FeMnNi8Pt2 in #12; r2SCAN; calculated E_g 0.00 eV
MgNi5, (010) slab, thickness ~11 Å, Au replacing the outermost Ni atoms; HSE06; calculated E_g 0.00 eV
SSc5Se4 in #87, (110) face, 12.0 Å thick film; HSE06; calculated E_g 0.00 eV
CdHgS3Zn in #4, (100) face, 6.0 Å thick film; HSE06; calculated E_g 2.79 eV
AuCu2La, (11-20) slab, thickness ≈ 9 Å, indices referred to the ordered cell, Ag substituted for the outermost Au; HSE06; calculated E_g 0.00 eV
Au2AgIn in I-4m2, (100) surface, 4.1 Å film; HSEsol+SOC; calculated E_g 0.00 eV
Mg2ScY3 in #123; HSE06; calculated E_g 0.00 eV
O4SrW, (010) slab, thickness: approx. 12 Å, indexing: ordered cell; LDA; calculated E_g 3.80 eV
EuHgPb in #186, (10-10) face, 4.3 Å thick film; HSEsol; calculated E_g 0.00 eV
Nb2Ta5, (101) slab, approx. thickness: 10 Å, orientation: {710} (parent cubic basis), substitution: W for outermost Ta; PBEsol; calculated E_g 0.00 eV
AuBa2Mg in #160, (11-20) face, 9.5 Å thick film; SCAN+rVV10; calculated E_g 0.00 eV
CuHf6Te2 in #189, (10-10) face, 19.5 Å thick film; r2SCAN; calculated E_g 0.00 eV
Bi2CaO4 in #43, (110) face, 8.2 Å thick film; PBEsol; calculated E_g 1.86 eV
L12 Tl3Yb, (111) face, 10.9 Å thick film; HSEsol (remark: 4f levels left out); calculated E_g 0.00 eV
MoO8VW2 in #65, (010) face, 6.8 Å thick film; PBEsol; calculated E_g 0.00 eV
AgCu4 in #123, (101) face, 10.6 Å thick film; HSE06; calculated E_g 0.00 eV
Ag2PdO2 in C2/m; HSE06; calculated E_g 1.49 eV
YCoAl2 in Cmcm, (001) surface, 7.0 Å film; PBEsol; calculated E_g 0.00 eV
CdSe3Te2Zn4 in #5; PBEsol; calculated E_g 0.75 eV
Au2K2Te4Zr in #21; HSE06; calculated E_g 1.72 eV
BiO4V in #60, (010) face, 17.8 Å thick film; r²SCAN+rVV10; calculated E_g 2.78 eV
Heusler InPd2Sc, (110) face, 6.9 Å thick film; rVV10; calculated E_g 0.00 eV
Al6CoRh2Ru3 in #71, (001) face, 12.5 Å thick film; WC; calculated E_g 0.00 eV
CNOTi6 in #102; r2SCAN; calculated E_g 0.00 eV